We ran r2SCAN on CuSi2 (space group Cmcm) and found that its volume per atom is 15.8 Å³/atom.
When LaGdO2 (space group R-3m) is calculated with r2SCAN, the volume per atom is 15.9 Å³/atom.
We ran r2SCAN on K8MnGa4Al3O16(OH)4 (space group P1) and found that its volume per atom is 14.1 Å³/atom.
When NbCr4Ni3O12 (space group P1) is calculated with r2SCAN+U, the volume per atom is 10.0 Å³/atom.